{"formula": "Ti2Pd2Cu2InGa", "sg": "P-4m2", "xc": "DFT (r2SCAN)", "magnitude of C_Q(Cu) [MHz]": 3.50, "frequency of the uppermost Cu NQR line [MHz]": 1.93, "electric field gradient V_zz at In [×10²¹ V/m²]": 0.98, "asymmetry parameter η of the In EFG tensor": 0.00, "magnitude of C_Q(In) [MHz]": 18.3, "frequency of the uppermost In NQR line [MHz]": 3.05}
{"formula": "CsCa(N3)3·H2O", "sg": "P-1", "xc": "DFT (r2SCAN)", "mean Bader charge on cesium atoms [e]": 0.90, "mean Bader charge on calcium atoms [e]": 1.65, "mean Bader charge on oxygen atoms [e]": -1.26, "mean Bader charge on nitrogen atoms [e]": -0.28, "mean Bader charge on hydrogen atoms [e]": 0.62}
{"formula": "Ba3Zn9In2", "sg": "Immm", "xc": "DFT (r2SCAN)", "ω_p [eV]": 3.41, "rms band velocity at the Fermi level [×10⁵ m/s]": 4.75, "ρ_0λ product [×10⁻¹⁶ Ω m²]": 22.4, "ω_p,min [eV]": 2.87, "largest intraband plasma frequency [eV]": 3.67, "ρλ product along the best axis [×10⁻¹⁶ Ω m²]": 18.4}
{"formula": "LaMgPd2Ge2", "sg": "P-3m1", "xc": "DFT (r2SCAN)", "electric field gradient V_zz at La [×10²¹ V/m²]": -1.56, "asymmetry parameter η of the La EFG tensor": 0.00, "magnitude of C_Q(La) [MHz]": 7.75, "frequency of the uppermost La NQR line [MHz]": 1.66, "electric field gradient V_zz at Mg [×10²¹ V/m²]": 0.88, "asymmetry parameter η of the Mg EFG tensor": 0.00}